Calculated properties

1. Sc-doped polar orthorhombic Hf0.5Zr0.5O2 (Pca2₁) with Sc on 6.25% of cation sites and charge-compensating vacancies on 1.56% of O sites, (111) film at -1% biaxial strain, one quasi-random Hf15Zr15Sc2O63 cell, single domain, axis 1 the long one and 3 along the polarization as counted from fluorite: DFT-r2SCAN (remark: not checked against measurements) piezoelectric modulus d33,f of a laterally clamped film along the surface normal -2.19 pm/V